SrNi(SeO4)2 [R-3], (11-212) surface, ending in O (out of SrNiSe2O6) over O, SrNiSe2O5 (out of SrNiSe2O6) and O
functional: r2SCAN+U
surface energy γ: 0.49 J m⁻²

SrGa4 [I4/mmm], (101) surface, ending in half a plane of Sr over Ga
functional: r²SCAN
surface energy γ: 0.81 J m⁻²

(010) MnVSbO6 surface [Pbcn, #60], top layer 2 O, then Mn
functional: r2SCAN+U
surface energy γ: 0.66 J m⁻²

(001) Mg5CrRh6 surface [Immm, #71], top layer Mg2Rh2, then MgCrRh2
functional: r²SCAN
surface energy γ: 1.60 J m⁻²

(100) KB5O7(OH)2·H2O surface [P21/c, #14], top layer H, then O2H
functional: r2SCAN+rVV10
surface energy γ: 0.31 J m⁻²

Ti5Si3C [P63/mcm], (0001) surface, ending in half a plane of Ti2C over Ti3Si3
functional: r²SCAN
surface energy γ: 2.24 J m⁻²

SrSnO2 [Pmmn], (001) surface, ending in Sn over 2 O
functional: r2SCAN+rVV10
surface energy γ: 0.22 J m⁻²

(20-1) Sr2Co(BO3)2 surface [C2/m, #12], top layer O, then B
functional: r2SCAN+U
surface energy γ: 1.04 J m⁻²

(011) Ba2FeO4 surface [P21/c, #14], top layer O, then BaO2
functional: r2SCAN+U
surface energy γ: 0.66 J m⁻²

(10-11) LaInO3 surface [P63/mmc, #194], top layer half a layer of La, then 2 O
functional: r²SCAN
surface energy γ: 0.95 J m⁻²

Ge4TeSe3 [Pmn21], (010) surface, ending in Ge over GeTeSe
functional: r2SCAN+rVV10
surface energy γ: 0.32 J m⁻²

(31-2) SrRuO3 surface [C2/m, #12], top layer SrRuO3, then SrRuO3
functional: r²SCAN
surface energy γ: 1.01 J m⁻²

(001) BaSn surface [Cmcm, #63], top layer half a layer of BaSn, then BaSn
functional: r²SCAN
surface energy γ: 0.59 J m⁻²

(100) ordered Hg0.75Zn0.25S surface [P-43m, #215], top layer half a layer of Hg, then 2 S
functional: r2SCAN+rVV10
surface energy γ: 0.35 J m⁻²

(010) TlGaI4 surface [P21/c, #14], top layer I (out of GaI), then I, I, Ga (out of GaI), I, Tl, Tl, I, GaI, I, I, I, I, GaI and I
functional: r2SCAN+rVV10
surface energy γ: 0.13 J m⁻²

(010) Y5Si4 surface [P21/c, #14], top layer half a layer of Y, then 2 Si, Si, Si, Y, 3 Y, 3 Y, Y, Si, Si, 2 Si and 2 Y
functional: r²SCAN
surface energy γ: 1.40 J m⁻²

(101) CuAlSe2 surface [P42/m, #84], top layer Se, then AlSe
functional: r2SCAN+rVV10
surface energy γ: 0.50 J m⁻²

(110) AuBe12 surface [I4/mmm, #139], top layer half a layer of Be, then 2 Be and 2 Be
functional: r²SCAN
surface energy γ: 1.67 J m⁻²

(111) Fe2VSi surface [Fm-3m, #225], top layer half a layer of V, then Fe
functional: r²SCAN
surface energy γ: 2.84 J m⁻²

(11-2) SrSi(AsO4)2 surface [C2/m, #12], top layer O, then O
functional: r²SCAN
surface energy γ: 0.60 J m⁻²

(221) Ba8PtAu2 surface [C2/m, #12], top layer Au, then Ba
functional: r²SCAN
surface energy γ: 0.36 J m⁻²

(001) Ca5Ga2N4 surface [Cmce, #64], top layer Ga, then Ca
functional: r²SCAN
surface energy γ: 1.00 J m⁻²

(111) FeSbO4 surface [Cmmm, #65], top layer 2 O, then FeSb
functional: r2SCAN+U
surface energy γ: 1.56 J m⁻²

(100) TaSiAs surface [P4/nmm, #129], top layer half a layer of TaSiAs, then TaSiAs
functional: r²SCAN
surface energy γ: 2.08 J m⁻²

(010) Cs3MnO3 surface [P-1, #2], top layer Cs, then Cs and 2 O
functional: r2SCAN+U
remark: The ionisation energy lies outside the usual range, so it may be wrong
surface energy γ: 0.22 J m⁻²

K2NiF4-type Ca2GeO4 [I4/mmm], (001) surface, ending in O over Ca
functional: r²SCAN
surface energy γ: 0.99 J m⁻²

(101) MnFeAl4 surface [P4/mmm, #123], top layer 2 Al, then MnFe
functional: r²SCAN
surface energy γ: 1.89 J m⁻²

(110) bcc Rb surface, top layer Rb, then Rb
functional: r²SCAN
surface energy γ: 0.09 J m⁻²

(010) CsSnSe3 surface [P-1, #2], top layer Cs, then Se
functional: r2SCAN+rVV10
surface energy γ: 0.17 J m⁻²

(111) L21 Ni2MnGa surface, top layer half a layer of Mn, then Ni
functional: r²SCAN
surface energy γ: 2.06 J m⁻²

rock-salt ScSb [Fm-3m], (110) surface, ending in ScSb over ScSb
functional: r2SCAN+rVV10
surface energy γ: 1.30 J m⁻²

Bi3InSn2Se8 [C2/m], (20-1) surface, ending in half a plane of Bi over Sn
functional: r2SCAN+rVV10
surface energy γ: 0.37 J m⁻²